Within PBEsol+DMFT, a (001) surface slab of NiCu (thickness ≈ 12 Å, Ag substituted for the outermost Cu) is found to have a largest persistent d-electron local moment in the paramagnet of 0.687 μ_B, a maximum instantaneous local moment of a d shell of 1.013 μ_B and a quasiparticle mass renormalisation of 3.609. trigonal NbTi2C3(10-10) (P-3m1) (10.7 Å thin film) was studied in HSE06 (remark: doubtful: it includes the strain energy of another functional's geometry), where its surface energy equals 3.91 J m⁻². Within PBEsol, tetragonal Cr5Ir(110) (P4/mmm) (4.0 Å thin film) (remark: doubtful) is found to have a ⟨d_NN⟩ of 2.376 Å, a film thickness measured between the outermost atomic centers of 1.996 Å and a shortest interatomic distance of 2.346 Å. Within HLE16, a (111) surface slab of Mg8SiSn3 (thickness t ≈ 12 Å) is found to have an electron affinity χ of 3.46 eV. Within SevenNet-l3i5 (machine-learned potential), a neutral Pd interstitial (Pd_i) in monoclinic PtPdTeSe3 (Pc) (24-atom supercell, referenced to the pure elements) is found to have a formation energy of 0.14 eV. A substitutional Cl impurity at the Te site (Cl_Te) in NiAs-type magnesium telluride (1 in every 36 substituted) was studied in PBEsol, where its ΔE_sub equals -0.37 eV. A substitutional P impurity at the As site (P_As) (5-fold site) in tetragonal Ca2Ni3As4 (P4mm) (1 in every 16 substituted) was studied in r2SCAN, where its a-axis length equals 4.047 Å, its lattice parameter c equals 9.585 Å, its average bond length at the dopant site (5 nearest neighbors) equals 2.258 Å and its volume change per atom equals -0.775 %. Within PBEsol, trigonal Ca2Au6Sb (P-3m1) is found to have a formation energy from the elements of -0.51 eV per atom. tetragonal Zr2Pd2AlSb(110) (I-42d) (8.8 Å thin film) was studied in PBEsol, where its ⟨d_NN⟩ equals 2.603 Å, its film thickness measured between the outermost atomic centers equals 6.936 Å and its shortest interatomic distance equals 2.535 Å. Within r2SCAN, monoclinic YSc4AlN6 (C2/m) (remark: doubtful: the cell's symmetry or starting geometry may have kept it from a lower structure) is found to have a calculated bandgap energy of 0.64 eV. MgVO3 (Cmcm) was studied in LDA+U, where its calculated energy gap between occupied and unoccupied states equals 2.488 eV. A substitutional Cu impurity at the Pd site (Cu_Pd) in delafossite PdCoO2 (R-3m) (1 in every 7 substituted) was studied in HSE06 (remark: doubtful: the average over energy may be far from the value at the Fermi level itself, and can even change the other way), where its mean density of states in a window of roughly ±0.4 eV centred on E_F equals 0.066 states/eV per atom. Within HSE06, cubic BaMg3(110) (Fm-3m) (22.0 Å thin film) (remark: doubtful: it includes the strain energy of another functional's geometry) is found to have a surface energy of 0.50 J m⁻². Within HSE06, a neutral C-site vacancy (V_C) in cubic MgY3C (Pm-3m) (40-atom supercell, referenced to the pure elements) (remark: doubtful: it includes the strain energy of another functional's geometry) is found to have a formation energy of 0.96 eV. Within PBEsol, the (001) surface of MnAu5Cu6 (Immm) (5.9 Å film) is found to have a magnetic moment per atom of 0.34 μB per atom. A substitutional Si impurity at the Al site (Si_Al) (4-fold site) in monoclinic In4Al2N5As (Cm) (1 in every 6 substituted) was studied in r2SCAN, where its a-axis length equals 13.44 Å, its unit-cell edge length b equals 3.452 Å, its lattice parameter c equals 8.251 Å, its average bond length at the dopant site (4 nearest neighbors) equals 1.800 Å and its volume change per atom equals -0.070 %.